DFT results

PBEsol gives Al4AsSb3 (R3m) (+2% biaxial strain in the (0001) plane) a lowest optical phonon at the zone centre (negative if imaginary) of 42.60 cm⁻¹.